First-principles data

According to r2SCAN, Y10Sn3Te3 (space group P-62m) has a ΔHf of -0.99 eV per atom.
At the r2SCAN level, Co8N (space group Fm-3m) shows a ΔHf of 0.08 eV per atom.
According to r2SCAN, PdRh2Se4 (space group C2/m) has a ΔHf of -0.43 eV per atom.
According to r2SCAN, Mg6Ge2Si (space group Immm) has a ΔHf of -0.31 eV per atom.
At the HSE06 level, Sr2Y2Hf2O9 (space group P-3c1) shows a ΔHf of -3.38 eV per atom.
At the r2SCAN+rVV10 level, PbHo5Te5 (space group C2/m) shows a ΔHf of -1.50 eV per atom.
At the r2SCAN+rVV10 level, Cu2InBS4 (space group I-4) shows a ΔHf of -0.52 eV per atom.
At the r2SCAN level, ordered Rb0.25K0.75Li3SiO4 (space group I4/m) shows a ΔHf of -2.49 eV per atom.
At the r2SCAN+D4 level, α-lithium ditellurite shows a ΔHf of -1.57 eV per atom.
According to r2SCAN+rVV10, NaGeTe2 (space group P-1) has a ΔHf of -0.50 eV per atom.
According to HSEsol, CuGaTeS (space group Cc) has a ΔHf of -0.54 eV per atom.
At the r2SCAN level, MAB phase manganese aluminum boride (space group Cmmm) shows a ΔHf of -0.40 eV per atom.
At the r2SCAN level, Mn3FeCo4 (space group P4/mmm) shows a ΔHf of -0.16 eV per atom.
At the r2SCAN level, Nb3B3C (space group Cmcm) shows a ΔHf of -0.78 eV per atom.
At the r2SCAN level, Chevrel-phase Mo3Te4 shows a ΔHf of -0.30 eV per atom.
According to r2SCAN, trirutile Cr2WO6 has a ΔHf of -2.40 eV per atom.
At the r2SCAN+rVV10 level, Ba2PdGa (space group R3m) shows a ΔHf of -0.53 eV per atom.
At the r2SCAN level, MgZr2In3 (space group Cmmm) shows a ΔHf of -0.41 eV per atom.
At the r2SCAN+U level, Ba8Cr7AsF40 (space group P1) shows a ΔHf of -3.54 eV per atom.
According to HSE06+D3, CdGaSbS (space group R3m) has a ΔHf of -0.45 eV per atom.
According to r2SCAN, filled beta-manganese Mo3Co2N has a ΔHf of -0.15 eV per atom.
At the r2SCAN level, inverse perovskite Ti3InN shows a ΔHf of -0.98 eV per atom.
At the r2SCAN level, Pr2NiGa12 (space group P4/nbm) shows a ΔHf of -0.45 eV per atom.
At the r2SCAN level, Tl2SnO3 (space group Pnma) shows a ΔHf of -1.22 eV per atom.
At the r2SCAN+rVV10 level, Cu2CdSiTe3Se (space group Cm) shows a ΔHf of -0.26 eV per atom.
According to r2SCAN+rVV10, AgW2SbO8 (space group C2/m) has a ΔHf of -1.88 eV per atom.
According to r2SCAN, LiCa4B3N6 (space group Im-3m) has a ΔHf of -1.35 eV per atom.
At the r2SCAN level, NbFeSb (space group F-43m) shows a ΔHf of -0.25 eV per atom.
According to r2SCAN+rVV10, NbIn15As16 (space group I-43m) has a ΔHf of -0.32 eV per atom.
According to r2SCAN, Fe4CoSi (space group P3m1) has a ΔHf of -0.20 eV per atom.
At the r2SCAN+rVV10 level, LiSiBO4 (space group I-4) shows a ΔHf of -2.80 eV per atom.
At the r2SCAN level, Be35ReO36 (space group P3m1) shows a ΔHf of -2.81 eV per atom.